First-principles data

compound	space group	system	method	remark	result
tetragonal AgGaHg2Te4	I-42m, tetragonal	biaxial ε∥ = -1.5%, (001) plane	revPBE0	-	theoretical Eg^dir 1.159 eV
monoclinic HfReSe3Te	Pm, monoclinic	-	optB88-vdW	-	mean density of states in a window of roughly ±0.4 eV centred on EF 0.627 states/eV per atom
Sn2CdS3	I4/mmm	I4mm order	OFR2	-	mean density of states in a window of roughly ±0.4 eV centred on EF 0.072 states/eV per atom
tetragonal AgCNi2Ru	P4/mmm, tetragonal	-	AM05	-	mean density of states in a window of roughly ±0.2 eV centred on EF 1.139 states/eV per atom
SrNiSO6	P312	-	PBEsol	-	electron effective mass m* 2.70 m0
tetradymite-type Sb2SeTe2	-	-	r²SCAN+D4	doubtful: it includes the strain energy of another functional's geometry	E_f -0.20 eV atom⁻¹
Na2SnBrI3	I4mm	at 3 GPa	PBEsol	doubtful: the k-mesh, or the interpolation on it, may be too coarse	theoretical band gap Eg 0.51 eV
hexagonal N5Nb2V3	P-6m2, hexagonal	-	r²SCAN	-	density 7.131 g cm⁻³; mean NN distance 2.111 angstrom; unit-cell parameter a 2.834 angstrom; c-axis lattice parameter 13.68 angstrom; average of the 6 shortest interatomic distances from the V site 2.089 angstrom
monoclinic Ca2O6RuSb	C2/m, monoclinic	constrained to the Ca2RuBiO6 lattice	PBEsol	-	mean density of states in a window of roughly ±0.2 eV centred on EF 0.353 states/eV per atom; spin polarization near EF -91.36 %; max. atomic spin moment ms 0.782 μ_B
monoclinic C7H10O5	P21, monoclinic	pressurized to 0.5 GPa	LDA	-	theoretical band gap Eg 4.21 eV
rhombohedral C2TaW2	R-3m, rhombohedral	-	r²SCAN+rVV10	doubtful: it includes the strain energy of another functional's geometry	E_f -0.26 eV atom⁻¹
cubic CrFe4Rh	F-43m, cubic	-	SevenNet-0 (machine-learned potential)	-	aggregate compressional wave velocity VP 5.133 km s⁻¹; polycrystalline transverse sound velocity 2.660 km s⁻¹; elastic Debye temperature θD 393.4 K
Pd2AgSn	P4/mmm	-	r²SCAN	doubtful: it relaxed to a cell whose proportions differ from the given one's by over 8%	E_f -0.33 eV atom⁻¹
tetragonal Fe4V3	I4/mmm, tetragonal	-	MACE-MPA-0 (machine-learned potential)	-	K0 173 GPa
tetragonal AlAsHf2Ni2	I-42d, tetragonal	+2% axial strain along [001] at fixed cross-section	GW (G0W0@HSE06)	-	theoretical Eg^dir 1.091 eV
hexagonal S4Se2Ta2W	P-6m2, hexagonal	-	LDA	doubtful: it includes the strain energy of another functional's geometry	E_f -1.02 eV atom⁻¹